Computed values

| Crystal | Symmetry | System | Method | Result |
|---|---|---|---|---|
| TiAgCu4 | F-43m | +1.5% shear strain between [001] and [110] | EAM (force field) | frequency of the lowest Γ-point optical mode (negative values denote imaginary frequencies) 55.09 cm-1 |
| CaZnOSe | P63mc | at the lattice parameters of CaZnOS | hybrid DFT (HSE06) | frequency of the lowest Γ-point optical mode (negative values denote imaginary frequencies) 64.85 cm-1 |
| ZnHgSeTe | P3m1 | -1.5% (001) biaxial strain | PET-OMAD-S (machine-learned potential) | frequency of the lowest Γ-point optical mode (negative values denote imaginary frequencies) 18.30 cm-1 |
| Mg2Hg2SSe3 | P3m1 | at the lattice parameters of Cd2Hg2SSe3 | DFT (r2SCAN) | frequency of the lowest Γ-point optical mode (negative values denote imaginary frequencies) 22.61 cm-1 |
| GaB3As3Sb | P3m1 | - | DFT (r2SCAN) | frequency of the lowest Γ-point optical mode (negative values denote imaginary frequencies) 65.67 cm-1 |
| BaAg2Si2 | I4/mmm | +1% biaxial strain in the (110) plane | hybrid DFT (HSE06) | frequency of the lowest Γ-point optical mode (negative values denote imaginary frequencies) 68.98 cm-1 |
| NaTaOCl4 | C2 | -2.4% biaxial strain in the (100) plane, other dimensions held | MACE-MPA-0+D3(BJ) (machine-learned potential) | frequency of the lowest Γ-point optical mode (negative values denote imaginary frequencies) -50.70 cm-1 |
| Ga3AlPAs3 | P3m1 | -2% (0001) biaxial strain | hybrid DFT (HSE06) | frequency of the lowest Γ-point optical mode (negative values denote imaginary frequencies) 52.52 cm-1 |
| BiSbTe2S | P2/m | - | rVV10 | frequency of the lowest Γ-point optical mode (negative values denote imaginary frequencies) 37.61 cm-1 |
| Ba4MgS5 | R-3m | - | PET-OMAD-S+D3(BJ) (machine-learned potential) | frequency of the lowest Γ-point optical mode (negative values denote imaginary frequencies) 47.96 cm-1 |
| LiLuC2O6 | R-3 | +0.8% uniaxial strain along [0001] | DFT (r2SCAN) | frequency of the lowest Γ-point optical mode (negative values denote imaginary frequencies) 98.60 cm-1; mean electronic dielectric constant ε∞ 2.873; static refractive index n(0) averaged over directions 1.695; double refraction (ne − no) -0.213 |
| AlB2-type MgB2 | P6/mmm | - | DFT-PBEsol | frequency of the lowest Γ-point optical mode (negative values denote imaginary frequencies) 340.6 cm-1 |
| HfTiMnCo | P4mm | - | PET-OMat-S (machine-learned potential) | frequency of the lowest Γ-point optical mode (negative values denote imaginary frequencies) 106.8 cm-1 |
| BaRh2Sn | R-3m | under uniaxial strain of +1.5% in the [0001] direction, other dimensions fixed | hybrid DFT (HSE06) | frequency of the lowest Γ-point optical mode (negative values denote imaginary frequencies) 55.25 cm-1 |
| CsCuS | P63/mmc | - | DFT-PBEsol | frequency of the lowest Γ-point optical mode (negative values denote imaginary frequencies) 47.21 cm-1; mean phonon thermal conductivity κph at a temperature of 300 K 2.593 W/(m K); phonon thermal conductivity perpendicular to the c-axis at room temperature 3.036 W/(m K); lattice contribution to the c-axis thermal conductivity at room temperature 1.706 W/(m K); directionally averaged lattice thermal conductivity at room temperature without isotope scattering 2.610 W/(m K) |
| Ti4TaW3Al2 | P4mm | - | DFT-PBEsol | frequency of the lowest Γ-point optical mode (negative values denote imaginary frequencies) 53.14 cm-1; 300 K lattice-scattering resistivity in the basal plane 24.85 uOhm cm; e-ph resistivity at room temperature (I ∥ c) 223.2 uOhm cm; total EPC strength λ 0.538; electron MFP at room temperature 3.603 nm |
| V4CrFe | P4/mmm | +2% biaxial strain in the (001) plane | DFT (r2SCAN) | frequency of the lowest Γ-point optical mode (negative values denote imaginary frequencies) 101.4 cm-1 |
| BiSeBr | P21/m | - | r2SCAN+D3(BJ) | frequency of the lowest Γ-point optical mode (negative values denote imaginary frequencies) 29.41 cm-1 |
| gamma-TiAl | P4/mmm | applied [001]–[110] shear of +2.4% | DFT-PBEsol | frequency of the lowest Γ-point optical mode (negative values denote imaginary frequencies) 266.8 cm-1 |
| Cu2AuIn | P4/mmm | - | MACE-MPA-0 (machine-learned potential) | frequency of the lowest Γ-point optical mode (negative values denote imaginary frequencies) 68.24 cm-1 |
| In5GaAs2Sb4 | C2 | - | DFT-PBEsol | frequency of the lowest Γ-point optical mode (negative values denote imaginary frequencies) 39.02 cm-1 |
| Au2Cu2Sn | I4mm | - | hybrid DFT (HSE06) | frequency of the lowest Γ-point optical mode (negative values denote imaginary frequencies) 53.58 cm-1 |
| Al6P5As | C222 | - | PET-MAD-S 1.6 (machine-learned potential) | frequency of the lowest Γ-point optical mode (negative values denote imaginary frequencies) 118.2 cm-1; mean phonon thermal conductivity κph at a temperature of 300 K 51.38 W/(m K); directionally averaged lattice thermal conductivity at room temperature without isotope scattering 51.38 W/(m K) |
| Ba2CaCl6 | P-62m | at the lattice parameters of Ba2SrCl6 | PET-OMat-S (machine-learned potential) | frequency of the lowest Γ-point optical mode (negative values denote imaginary frequencies) 47.80 cm-1 |